Formula, Space group, Case, experimental value, Functional, Remark, Result
Hf2S2SeTe, -, 2D sheet, -, hybrid DFT (HSE06), "doubtful: the step to a band edge, which was taken from another method's bands, may not hold here", E_vac − E_CBM 4.66 eV
orthorhombic Ge3Si11, Imm2, +1.5% uniaxial strain along [100], -, SevenNet-0 (machine-learned potential), -, mean atomic volume 21.2 A^3/atom
FeCoSi4, R-3m, +1.2% biaxial strain in the (0001) plane, -, DFT (PBE), doubtful, strain energy per atom 2.888 meV/atom
rock-salt RbCl, Fm-3m, -3% biaxial strain in the (001) plane, "unstrained RbCl (rocksalt, Fm-3m): band gap = 8.2 eV (80 K, direct, Γ15(3/2)-Γ1 interband threshold, optical absorption)", hybrid DFT (HSE06), -, calculated smallest valence-to-conduction band gap at the same k-point 6.414 eV